Within r2SCAN+rVV10, a (010)-oriented Y2C2Te surface [Pnma] is found to have a workfunction of 3.6 eV.
Within r²SCAN, LiGdSi2N4 [Pc] is found to have an atomic volume of 11 A^3/atom.
The (013) surface of orthorhombic Mn2B [Fddd] was studied in r²SCAN, where its workfunction equals 4.6 eV.
Within r2SCAN+rVV10, Zn3In3GaAl3SnSbN12 [P1] is found to have an atomic volume of 13 A^3/atom.
BiTa5N4 [P-6m2] was studied in r²SCAN, where its E_f equals -0.8 eV/atom.
Within r²SCAN, CsScReIr4As2 [P4/mmm] is found to have an E_f of -0.4 eV/atom.
a (001)-oriented Er2Pt9Ga3 surface [I4/mmm] was studied in RPBE (remark: on (001), C next to Pt, O to Ga and Pt), where its RPBE dissociative adsorption energy of CO2 (adjacent fragments) equals 1.75 eV.
Within r2SCANh, MgTcSi62 [R3m] is found to have an E_f of 0.1 eV/atom.
Within HSE, Re2O7 [P2_1/c] is found to have a theoretical band gap Eg of 4.3 eV.
MoC [Immm] was studied in GGA-PBEsol, where its density equals 8.75 g/cm^3, its ΔE vs. competing phases equals 132 meV/atom and its DOS at the Fermi level equals 0.33 per eV per atom. Experiment gives MoC (phase not stated) a density of 9159 kg/m³.
Within LDA, a (100)-oriented Na3SbS4 surface [C2] is found to have a surface energy of 0.3 J/m².
HgAu2SiTe4 [P-4] was studied in r2SCAN+rVV10, where its shear modulus of elasticity equals 7 GPa and its Young's modulus E equals 20 GPa.
Within the study of doping limits (r2SCAN, against HSE06's band edges), La3AgO6 [P2/m] is found to have a Fermi-level limit for hole doping, measured upward from the top of the valence band of 1.01 eV.
Within r2SCAN+rVV10, NaSiSe2 [P2/c] is found to have a magnetic moment of 0.0 μ_B/atom.
Within r²SCAN, the (01-12) surface of Hf2TiC3 [P-3m1] is found to have a surface energy of 1.8 J/m².
Within r²SCAN, Mg8Rh5 [Fd-3m] is found to have an atomic volume of 17 A^3/atom.
The (100) surface of CaTbTl2 [P4/mmm] was studied in RPBE (remark: on the TbTl side of (100), next to Tb and Tl), where its activation barrier Ea for dissociating gaseous N2 on the surface, calculated with the RPBE functional equals 0.31 eV.
Within r2SCAN+rVV10, CdAl2GeAs4 [I-4] is found to have an E_f of -0.3 eV/atom.
Within RPBE, the (221) surface of Co5Ni3 [Cmmm] is found to have a ΔE_C (RPBE) of 2.23 eV.
Within r2SCAN+U+rVV10, MnAlI3 [R-3] is found to have a density of 4.29 g/cm^3 and a ΔE vs. competing phases of 299 meV/atom.
Within r²SCAN, BaPdPt2 [Cm] is found to have a density of 13.00 g/cm^3, a ΔE vs. competing phases of -3 meV/atom, a cohesive energy (E_coh) of 5.06 eV/atom and a DOS at the Fermi level of 0.52 per eV per atom.
Within r²SCAN, HoRh2P2 [I4/mmm] (remark: 4f moments left out; the magnetic order is undecided) is found to have a largest local moment of 0.29 μB, a saturation magnetisation μ_0M_s of 0.00 T, a magnitude of the spin polarization at the Fermi level of 0.00 % and an E(lowest non-FM order) − E(FM) of -1 meV per magnetic atom.
Ra2P [I4/mmm] was studied in r2SCAN+D4, where its E_f equals -0.8 eV/atom.
a (101)-oriented brown phase BaNd2CuO5 surface was studied in r²SCAN, where its surface energy equals 1.1 J/m².